DFT results

Calculations on a neutral Ge antisite on the Zn site (GeZn) in Rh2ZnGe (space group #225) (32 atoms/cell) with LDA yield a density of states within about 0.4 eV of the Fermi energy of 0.557 states/eV per atom. Calculations on Co substituting for Ag in LaAgCdP2 (space group P3m1) (1 in 9) with PBEsol yield a computed width of the largest electronic gap close to EF of 0.248 eV and a computed energy separation between the highest filled and lowest empty states of 0.248 eV. With r2SCAN+SOC, we obtain for MgRh3In2 (space group #164) a computed band gap Eg of 0.00 eV. With WC, we obtain for Sc2Pd4Zn3 (space group #12) a density of states within about 0.4 eV of the Fermi energy of 0.364 states/eV per atom.